First-principles data

Calculations on the C_N defect (site 2 of 2) in tetragonal B5N4P (I-4m2, No. 119) (25% C doping) with DFT-HSE06 yield a theoretical ε(lowest unoccupied) − ε(highest occupied) of 0.000 eV.
With DFT-HSE06, we obtain for a (110)-oriented surface of cubic CaBa2SeO6 (Fm-3m, No. 225) (film thickness 5.8 Å) a VBM depth below vacuum of 5.57 eV.
Calculations on a (100)-oriented surface of tetragonal ZrCaP (P4/nmm, No. 129) (film thickness 18.5 Å) with r2SCAN+SOC yield an electron work function of 3.45 eV.
With HSE06+D3(BJ), we obtain for the I_Se defect (site 3 of 7) in triclinic ordered NbWSe3.5Te0.5 (P1, No. 1) (1-in-14 replacement) (remark: doubtful: the cells may differ in a second way, such as a distortion that only some of them made, so their differences needn't come from the stated change) a density of states within about 0.4 eV of the Fermi energy of 0.266 states/eV per atom.
With DFT-r2SCAN, we obtain for Cu3Au-type InNi3 (remark: doubtful: the average over energy may be far from the value at the Fermi level itself, and can even change the other way) a spin polarization near the Fermi level of -50.84 %.
Calculations on Ca substituting for Ta in rock-salt TaC (Fm-3m) (1 in 27) with HSE03 yield a density of states within about 0.4 eV of the Fermi energy of 0.250 states/eV per atom.
With DFT-HSE06, we obtain for a (110)-oriented surface of tetragonal NiFe3Mn (I4mm, No. 107) (film thickness 3.9 Å) a density of states within about 0.2 eV of the Fermi energy of 0.372 states/eV per atom, a spin polarization near the Fermi level of -46.53 % and a largest single-site spin moment (m_max) of 3.661 Bohr magnetons.
Calculations on Nb substituting for Sb in rhombohedral Sb (R-3m) (1 in 54) with DFT-PBEsol yield a density of states within about 0.4 eV of the Fermi energy of 0.338 states/eV per atom.
Calculations on tetragonal NiMo2 (I4/mcm, No. 140) with EAM (force field) yield an elastic stiffness coefficient c44 of 131.2 GPa, a Voigt-Reuss-Hill Poisson ratio ν_VRH of 0.280, a longitudinal wave velocity of the polycrystalline aggregate of 6.548 km/s, a speed of sound (shear waves, polycrystal) of 3.620 km/s and a Debye temperature from elastic wave velocities of 496.0 K.
With DFT (LDA), we obtain for the Si_Te defect in B8 magnesium telluride (1-in-24 replacement) a total magnetization of the cell of 1.987 Bohr magnetons and a largest single-site spin moment (m_max) of 0.321 Bohr magnetons.
With DFT-HSE06, we obtain for monoclinic magnesium tantalate (C2/m, No. 12) (remark: doubtful) a directionally averaged hole effective mass (harmonic mean) of 2.400 m0.
With DFT (LDA), we obtain for monoclinic ordered Ga0.375Al0.625As0.875Sb0.125 (Cm, No. 8) a theoretical maximum bandgap in the neighbourhood of the Fermi energy of 0.681 eV and a theoretical ε(lowest unoccupied) − ε(highest occupied) of 0.681 eV.
With DFT-HSE06, we obtain for a neutral Ga vacancy in VZn2Ga (P4/mmm) (32-atom cell) a density of states within about 0.4 eV of the Fermi energy of 0.330 states/eV per atom.
With DFT-PBEsol, we obtain for a (110)-oriented surface of cubic WV3 (Fm-3m, No. 225) (film thickness 8.5 Å) a γ_surf of 2.89 J m⁻².
Calculations on a (010)-oriented surface of orthorhombic NiCo8Fe2Mn (Cmm2, No. 35) (film thickness 5.2 Å) with HSE12 yield a theoretical E_gap of 0.00 eV.
With SevenNet-l3i5 (machine-learned potential), we obtain for MnFeHfSi2 (I-4m2) an elastic stiffness coefficient c44 of 65.99 GPa, a Voigt-Reuss-Hill Poisson ratio ν_VRH of 0.343, a longitudinal wave velocity of the polycrystalline aggregate of 5.328 km/s, a speed of sound (shear waves, polycrystal) of 2.603 km/s and a Debye temperature from elastic wave velocities of 360.9 K.
Calculations on hexagonal AgAuSr (P-6m2, No. 187) with DFT-PBEsol yield a volume of 24.8 Å³ per atom.
Calculations on the Sn_Ni defect in D011 nickel trialuminide (1-in-8 replacement) with DFT-PBEsol (remark: doubtful) yield an energy of substitution of 3.51 eV.
Calculations on cubic Ir4CrV3Ti8 (Pm-3m, No. 221) with DFT-PBEsol yield a magnetic moment per atom of 0.25 μB/atom.
Calculations on the Al_Ti⁰ defect in tetragonal AlRu2Ti (P4/mmm, No. 123) (periodic cell with 32 atoms) with DFT-r2SCAN yield a density of states within about 0.4 eV of the Fermi energy of 0.615 states/eV per atom.
With HISS+SOC, we obtain for a (11-20)-oriented surface of rhombohedral GaCdSbSe (R3m, No. 160) (film thickness 15.1 Å) a theoretical direct band gap of 1.623 eV.
Calculations on the (11-20) surface of Pt7Ni2 (P-31m) (9.4 Å film) with DFT-HSE06 (remark: doubtful: it includes the strain energy of another functional's geometry) yield a γ_surf of 1.94 J m⁻².
With DFT-PBEsol, we obtain for a (11-20)-oriented surface of rhombohedral RhLa2 (R-3m, No. 166) (film thickness 8.5 Å) a γ_surf of 1.02 J m⁻².
With DFT-r2SCAN, we obtain for Co5PdHfGe4 (Amm2) a density of states within about 0.4 eV of the Fermi energy of 0.677 states/eV per atom and an alloy formation enthalpy from the P-6m2 parent compounds Co6HfGe4 and Pd6HfGe4 of 28.34 meV atom⁻¹.
With DFT-r2SCAN, we obtain for the Cl_S defect (next to 4 Ba and 2 La) in rhombohedral La3Ba5S8 (R-3m, No. 166) (1-in-16 replacement) a lattice constant a of 8.699 Å, a cell parameter along the c axis of 21.66 Å, a ⟨d_NN⟩ (dopant site, 6-fold coordination) of 3.167 Å and a lattice volume change on a per-atom basis of -0.152 %.
With DFT-r2SCAN, we obtain for a (001)-oriented surface of thenardite-type cadmium orthosilicate (film thickness 11.8 Å) a VBM depth below vacuum of 7.03 eV.
With DFT-r2SCAN, we obtain for WSi3C4 (Fmm2) a density of 5.849 g cm⁻³, a mean nearest-neighbour distance of 1.921 Å and a mean W–neighbor distance (4 nearest neighbors) of 2.026 Å.
With DFT-PBEsol, we obtain for Ge substituting for Bi in FrRb2Au3Bi2 (R-3m) (1 in 8) (remark: doubtful: the moment doesn't fit the electron count, so bands are partly filled on this k-mesh) a total magnetization of the cell of 0.749 Bohr magnetons and a largest single-site spin moment (m_max) of 0.100 Bohr magnetons.
Calculations on monoclinic In2Co2Y3La (Cm, No. 8) with DFT-r2SCAN yield a density of states within about 0.4 eV of the Fermi energy of 0.700 states/eV per atom and an alloy formation enthalpy from the Cmcm parent compounds La2CoIn and Y2CoIn of -1.542 meV atom⁻¹.
With DFT-HSE06, we obtain for tetragonal SnGaMn (I4/mmm, No. 139) a theoretical E_gap of 0.00 eV.
With MACE-MPA-0 (machine-learned potential), we obtain for a (100)-oriented surface of orthorhombic gadolinium nickelate (Pnma, No. 62) (film thickness 5.5 Å) a γ_surf of 1.36 J m⁻².
With DFT-PBEsol, we obtain for tetragonal ordered PbSnS0.5Se1.5 (P4mm, No. 99) an E_f of -0.49 eV/atom.